| compound | system | method | remark | cation layer 1–2 spacing change vs. bulk (layer 1 on the higher-E_vac side) [%] | cation layer 2–3 spacing change vs. bulk (layer 1 on the higher-E_vac side) [%] | cation layer 3–4 spacing change vs. bulk (layer 1 on the higher-E_vac side) [%] | cation layer 4–5 spacing change vs. bulk (layer 1 on the higher-E_vac side) [%] |
|---|---|---|---|---|---|---|---|
| free-standing HfO2 slab (parent phase: antipolar orthorhombic Pbca, orientation: (100), cation layers: 5) | indexing cell: 10.0 × 5.2 × 5.0 Å, adsorbates: none | r2SCAN+rVV10 | this method missed its lab check | -2.3 | 0.2 | -1.1 | 5.1 |